- alpha-gallium nitride, Pt_{Ga} defect, spin state with total moment 2 μB for defect charge -1 and 1 μB for defect charge -2: r2SCAN meta-GGA (remark: one charge would lose its carrier to a band; such values missed their lab check) relaxation energy (charge -1, from the geometry of charge -2) 0.77 eV, Huang Rhys factor (charge -1, from the geometry of charge -2) 41, effective phonon energy (charge -1, along the -1/-2 configuration coordinate) 16 meV, relaxation energy (charge -2, from the geometry of charge -1) 0.67 eV, Huang Rhys factor (charge -2, from the geometry of charge -1) 36, effective phonon energy (charge -2, along the -1/-2 configuration coordinate) 15 meV
- monoclinic HfO2 [P21/c], Sn on Hf's site, net spin 0 μB at charge 0 and 1 μB at charge -1: HISS (remark: one charge is never the lowest (negative U); from an extrapolated curve; such values missed their lab check) relaxation energy (charge -1, from the geometry of charge 0) 1.28 eV, Huang Rhys factor (charge -1, from the geometry of charge 0) 27
- alpha-quartz silica [No. 154], Va_{O}-B_{Si} complex, spin magnetic moments of 0 and 1 μB in charge states +1 and 0, respectively, metastable in charge state +1: DD-r2SCAN (remark: such values missed their lab check) relaxation energy (charge +1, from the geometry of charge 0) 2.37 eV, Huang Rhys factor (charge +1, from the geometry of charge 0) 60, effective phonon energy (charge +1, along the +1/0 configuration coordinate) 36 meV, relaxation energy (charge 0, from the geometry of charge +1) 3.05 eV, Huang Rhys factor (charge 0, from the geometry of charge +1) 57, effective phonon energy (charge 0, along the +1/0 configuration coordinate) 50 meV
- monoclinic IGZO (InGaZnO₄) [No. 10], Gaᵢ defect, ordered cations, spin moment of 0 μB in the +3 charge state and 1 μB in the +2 charge state, with the +3 state in a metastable geometry: r2SCAN meta-GGA (remark: the same atoms are lower as another defect; one charge is never the lowest (negative U); such values missed their lab check) relaxation energy (charge +3, from the geometry of charge +2) 0.83 eV, Huang Rhys factor (charge +3, from the geometry of charge +2) 22, effective phonon energy (charge +3, along the +3/+2 configuration coordinate) 31 meV, effective phonon energy (charge +2, along the +3/+2 configuration coordinate) 26 meV, emission width at 0 K (hole capture at charge +2) 0.47 eV
- 4H-silicon carbide [No. 186], Mo_{Si} defect, at the k site of Si, total magnetic moment 1 μ_B for q = +1 and 2 μ_B for q = 0: r2SCAN meta-GGA (remark: such values missed their lab check) relaxation energy (charge +1, from the geometry of charge 0) 0.31 eV, Huang Rhys factor (charge +1, from the geometry of charge 0) 3.7, effective phonon energy (charge +1, along the +1/0 configuration coordinate) 74 meV, relaxation energy (charge 0, from the geometry of charge +1) 0.31 eV, Huang Rhys factor (charge 0, from the geometry of charge +1) 3.7, effective phonon energy (charge 0, along the +1/0 configuration coordinate) 74 meV
- β-Si3N4 [P63/m], Ir on Si's site, net spin 0 μB at charge +1 and 1 μB at charge 0: HSE06 hybrid DFT (remark: such values missed their lab check) relaxation energy (charge +1, from the geometry of charge 0) 0.73 eV, Huang Rhys factor (charge +1, from the geometry of charge 0) 16, effective phonon energy (charge +1, along the +1/0 configuration coordinate) 37 meV, relaxation energy (charge 0, from the geometry of charge +1) 0.78 eV, Huang Rhys factor (charge 0, from the geometry of charge +1) 16, effective phonon energy (charge 0, along the +1/0 configuration coordinate) 39 meV
- wurtzite zinc oxide [No. 186], N_{O} defect, spin state with total moment 2 μB for defect charge +1 and 1 μB for defect charge 0: HISS (remark: one charge is never the lowest (negative U); such values missed their lab check) relaxation energy (charge +1, from the geometry of charge 0) 0.86 eV, Huang Rhys factor (charge +1, from the geometry of charge 0) 35, effective phonon energy (charge +1, along the +1/0 configuration coordinate) 21 meV, relaxation energy (charge 0, from the geometry of charge +1) 1.23 eV, Huang Rhys factor (charge 0, from the geometry of charge +1) 36, effective phonon energy (charge 0, along the +1/0 configuration coordinate) 31 meV
- diamond cubic silicon, Se_{Si} defect, spin state with total moment 0 μB for defect charge +2 and 1 μB for defect charge +1: r2SCAN meta-GGA (remark: such values missed their lab check) relaxation energy (charge +2, from the geometry of charge +1) 0.03 eV, Huang Rhys factor (charge +2, from the geometry of charge +1) 0.71, effective phonon energy (charge +2, along the +2/+1 configuration coordinate) 37 meV, relaxation energy (charge +1, from the geometry of charge +2) 0.03 eV, Huang Rhys factor (charge +1, from the geometry of charge +2) 0.71, effective phonon energy (charge +1, along the +2/+1 configuration coordinate) 37 meV
- α-alumina, Ruᵢ defect, spin state with total moment 1 μB for defect charge +1 and 2 μB for defect charge 0: HSE06 hybrid DFT (remark: the spin is unsure; such values missed their lab check) relaxation energy (charge +1, from the geometry of charge 0) 1.61 eV, Huang Rhys factor (charge +1, from the geometry of charge 0) 22, effective phonon energy (charge +1, along the +1/0 configuration coordinate) 66 meV, relaxation energy (charge 0, from the geometry of charge +1) 1.65 eV, Huang Rhys factor (charge 0, from the geometry of charge +1) 24, effective phonon energy (charge 0, along the +1/0 configuration coordinate) 62 meV